compound; space group; system; functional; remark; result
Ge2La6Se3Si; P-1; P_Ge, 1 in every 6 substituted; DFT (PBEsol); -; substitutional energy -1.9 eV
PtSSe; -; Cl_Se in a sheet, 1 in every 12 substituted; PBEsol+SOC; doubtful: it includes the strain energy of another functional's geometry; substitutional energy 0.7 eV
BiMg4Pd5; P4/mmm; -; MACE-MPA-0 (machine-learned potential); without LO-TO splitting; top zone-centre optical mode 283 cm⁻¹
Mo3Nb2Ta; Amm2; (010) slab, 9.6 Å slab; DFT (r2SCAN); -; γ_surf 3.2 J m-2